Simulation summary

crystal; symmetry; case; method; result
GeN₂OSi; Cm; (010) surface plane, 6.0 Å film; r²SCAN+rVV10; surface energy 2.19 J/m²
SSe₅Sn₃; R3; -; PBE+D3(BJ); "density 5.760 g/cm³; mean distance to the nearest neighbour 2.671 Å; lattice constant a 6.602 Å; lattice constant c 17.94 Å; mean distance from S to its 3 nearest neighbours 2.610 Å; mean distance from Se to its 3 nearest neighbours 2.726 Å"
ordered PtGe₀.₅Si₀.₅; Pm; -; DFT (r2SCAN); "lattice constant a 8.320 Å; lattice constant b 3.645 Å; lattice constant c 8.331 Å; β of the conventional cell 93.22 °"
NiSn₂Zn; P3̄m1; (101̄0) surface plane, 10.8 Å film; DFT (PBE); work function 4.30 eV